DFT results

BO* → B* + O* on Al-terminated Al3Ti(110) / optB88-vdW//rev-vdW-DF2 (remark: not checked against measurements; the surface itself rearranges) / reaction energy with each species adsorbed separately: 0.18 eV
bare Mo(110), reaction Si(nPr)(OMe)3 → Si(nPr)(OMe)2* + OMe* (Si(nPr)(OMe)3 = trimethoxy(propyl)silane), 1.12 nm² cell, gas at 10 Pa / transition-state theory on r²SCAN+rVV10 (remark: this method missed its lab check on sticking probabilities; a lower path may exist; the adsorbed molecule has a nearly broken bond) / log10 of the net turnover frequency in s⁻¹ at 150 °C, neglecting competing reactions: 4.3 / log10 of the net turnover frequency in s⁻¹ at 250 °C, neglecting competing reactions: 4.3 / log10 of the net turnover frequency in s⁻¹ at 350 °C, neglecting competing reactions: 4.2 / log10 of the net turnover frequency in s⁻¹ at 450 °C, neglecting competing reactions: 4.0
α-quartz SiO2 [P3221, No. 154], Pt_i, charge +1, spin 1/2, about C2 symmetry, nucleus: Pt with 2 O at 2.05 Å, part of the defect and with the most spin / PBEsol on HSE06 geometries (remark: transition-metal guests' couplings missed their lab check; the orbital term is left out, and may be large) / axial hyperfine parameter b for platinum-195 (defined by A∥ = a + 2b): 251 MHz
adlayer of iPr-amd on Al-terminated θ-CuAl2(001), 1.83 nm² cell, iPr-amd: N,N'-diisopropylacetamidinate / r²SCAN+rVV10//rev-vdW-DF2 (remark: not checked against measurements) / adsorbate formation energy, averaged over all adsorbates at 0.5/nm², with respect to CH4(g), NH3(g) and H2(g): 5.66 eV / adsorbate formation energy, averaged over all adsorbates at 1.1/nm², with respect to CH4(g), NH3(g) and H2(g): 5.65 eV / adsorbate formation energy, averaged over all adsorbates at 1.6/nm², with respect to CH4(g), NH3(g) and H2(g): 5.73 eV / adsorbate formation energy, averaged over all adsorbates at 2.2/nm², with respect to CH4(g), NH3(g) and H2(g): 6.30 eV
TiN(111) bearing a full monolayer of O on the next N sites, one third of them capped with H, vs. amorphous SiO2 at 4.1 OH/nm², initial uptake of HfCl4 after the inhibitor trimethoxy(propyl)silane (100 Pa; a full layer wherever it stays), precursor pressure of 10 Pa / transition-state theory on rev-vdW-DF2//r²SCAN+rVV10 (no better than guessing on published processes) (remark: this method missed its lab check on sticking probabilities; first steps on ideal surfaces, not a film's selectivity; one patch of a glass that a learned potential made; the slab has a lower form; this approach missed its lab check on selectivity; uptake on oxidised TiN may be too high) / orders of magnitude in uptake-rate ratio, oxidized TiN over SiO2, at 150 °C: 0.1 / orders of magnitude in uptake-rate ratio, oxidized TiN over SiO2, at 250 °C: 0.4 / orders of magnitude in uptake-rate ratio, oxidized TiN over SiO2, at 350 °C: 1.0
a free-standing (111) film of 5 cation layers cut from polar orthorhombic (Pca21) Hf0.5Zr0.5O2, polar axis c, Hf and Zr in alternate planes, with 1 × (F⁻ added on the positive face and H⁺ added on the negative face) per 45 Å² cell / r²SCAN+rVV10 (remark: not checked against measurements; sensitive to the arrangement of H) / E_vac at the face with positive polarisation charge referenced to E_vac at the face with negative polarisation charge: 1.19 eV / IP − IP_bare (each from the bulk valence band edge and averaged over both faces): -0.29 eV
gas-phase dissociative electron attachment e⁻ + AlMe3(NH3) → AlMe2(NH3)⁻ + CH3 / ωB97M-V//ωB97X-D3(BJ) (remark: not checked against measurements) / reaction threshold energy from thermochemistry at 0 K: 3.47 eV
amorphous oxide with a metal composition of In:Ga:Zn = 2:1:1, O atom (bonded to 1 Ga and 2 Zn; 1.74 Å from the defect) at interstitial H (charge -1; as a hydroxyl; nearest metals Ga at 2.3 Å, Ga at 2.4 Å, Zn at 2.6 Å, Zn at 2.6 Å and Zn at 2.6 Å) / DFT-r2SCAN (remark: not checked against measurements; a learned potential made the glass; it may ionize in a larger cell; metals trap two of the electrons, and in HSE06 such forms are almost never as stable as charge +1; without the cell's charged background, about 0.2 eV higher per unit of positive charge; with the core hole its sign may differ) / initial-state O 1s binding energy relative to the average for oxygen in the defect-free film: 0.24 eV / initial-state O 1s core-level binding energy shift relative to the same atom in the defect-free structure: 0.19 eV
NH3 on clean α-MoO3(010), associative (non-dissociative) adsorption at 0.77 nm⁻² / rev-vdW-DF2//r²SCAN+rVV10 / adsorption energy, defined as E(adsorbate/surface) − E(surface) − E(free adsorbate): -0.28 eV
bare (110) face of W, one impact of a neutral 25 eV Ar atom, incident along the normal, aimed at a point 0.1 Å from the middle of the widest gap between the top atoms, on a line that passes 1.57 Å from W at the top and 1.73 Å from W at the top, slab at 0 K, at the moment of the greatest force on the projectile / DFT-r2SCAN (remark: not checked against measurements; one trajectory, not a mean) / PE vs. resting slab + distant projectile: 15.31 eV
elementary step IrF6* → IrF5* + F* on F-covered Ir(111) with 5.8 preadsorbed F atoms per nm², 1.03 nm² of surface per periodic cell / harmonic transition-state theory on optB88-vdW//rev-vdW-DF2 (remark: the same calculation in rev-vdW-DF2 missed its lab check on clean surfaces' barriers; may be too fast, as any rise to the separated fragments isn't counted) / base-10 logarithm of the forward reaction rate constant in s⁻¹ at 200 °C: 9.6 / base-10 logarithm of the forward reaction rate constant in s⁻¹ at 300 °C: 10.2 / base-10 logarithm of the forward reaction rate constant in s⁻¹ at 400 °C: 10.6 / log10 of the reactive sticking probability at 300 °C, assuming no blocking by the layer: 0.0
HfO2 [Pca21], Zr migration by the interstitial mechanism, path: the lowest for long-range travel along one line, charge +4 / DFT-r2SCAN (remark: depends on the cell's size; not checked against measurements) / barrier height for migration: 2.81 eV
AlMe3 adsorbed on GaN(10-10), with one NH2 on each top Ga and one H on each top N, associative (non-dissociative) adsorption at 1.01 nm⁻² / HSE06-D3//r²SCAN+rVV10 (remark: not checked against measurements) / E(adsorbate/surface) − E(surface) − ½E(Al2Me6): -1.10 eV
loss of one O atom from adsorbed HCO to the surface, forming CH* and O*, on Si-terminated WSi2(112) in the tetragonal phase / r²SCAN+rVV10//rev-vdW-DF2 (remark: not checked against measurements; the surface itself rearranges) / reaction energy with each species adsorbed separately: -1.63 eV
aqueous cleavage of the Si-N bond of SiF3-NHSiH3 (a cluster model of silicon nitride) by NH2OH (by its O), 3 additional explicit H₂O, etchant at 1 mol L⁻¹, associative reaction path / DLPNO-CCSD(T)/CBS//B3LYP-D4 plus ωB97M-V/SMD solvation (remark: this method missed its lab check; the change with temperature is unreliable; another path, with a much lower barrier, may be taken instead; ωB97M-V's Si-N barriers are far below those from measured etch rates) / log₁₀(k_TST/s⁻¹) per bond (80 °C, [etchant] = 1 M): 5.4
the gas-phase dissociative ionization e⁻ + IrCp(C2Me2)(CO) → IrCp(C2Me2) + CO⁺ + 2 e⁻, C2Me2: 2-butyne / ωB97M-V//ωB97X-D3(BJ) (remark: not checked against measurements) / reaction threshold energy from thermochemistry at 0 K: 15.20 eV
the gas-phase abstraction MoO2I2 + H → MoO2I + HI / ωB97X-D3(BJ) / r(Mo–I) of the reacting bond in the first reactant: 2.57 angstrom / Mayer bond order of the first reactant's reacting molybdenum–iodine bond: 1.12 / Hirshfeld atomic charge on molybdenum in reactant 1: 0.75 e
gas-phase reaction In(NMe2)3 + H2O → In(NMe2)2(OH) + HNMe2 / transition-state theory on r²SCAN-D4//PBE0-D3(BJ) (remark: not checked against measurements; the saddle lies below the separated products; the reactants first form a complex; the barrier from the reactants' complex may be much higher; at the collision or kT/h limit) / lg(k′/s⁻¹) at 200 °C and 100 Pa coreactant partial pressure, pseudo-first-order: 7.0 / lg(k′/s⁻¹) at 300 °C and 100 Pa coreactant partial pressure, pseudo-first-order: 6.9
RhF(NH2) + F channel of gas-phase RhF2(NH2) dissociation / r²SCAN-D4//ωB97X-D3(BJ) (remark: not checked against measurements; a ground state's spin is unsure) / D_0: 3.85 eV
m-phase ZrO2 (P21/c) containing silicon at 6.25% and tin at 6.25% of all cations, fully relaxed, single Zr28Si2Sn2O64 SQS / r²SCAN+rVV10 (remark: the monoclinic phase is strongly distorted; a more distorted form of the stress-free monoclinic phase is lower) / Z*(Si), mean: 4.27 e / Z*(Zr), mean: 5.24 e / Z*(Sn), mean: 4.57 e / Z*(O), mean: -2.57 e
Ru(CO)* on Ru(10-15) / rev-vdW-DF2 (remark: this method missed its lab check) / formation energy (reference phases: Ru(s), CH4(g), H2O(g), H2(g)): 1.06 eV
W(CO)5 + N2H4 → W(NH2)2(CO)5 (gas phase, oxidative addition) / ωB97M-V on a saddle from the learned potential OrbMol-v2 (remark: not checked against measurements; DFT didn't confirm this saddle) / singlet TS electronic energy with respect to the isolated reactants: 160.2 kJ mol⁻¹
gaseous Co(O)H⁻, quartet, anion of: hydridooxocobalt / ωB97X-D3(BJ) / zero-point energy: 0.185 eV
Al(NH2)2 + H channel of gas-phase AlH(NH2)2 dissociation / ωB97M-V//ωB97X-D3(BJ) (remark: not checked against measurements) / D_0: 3.82 eV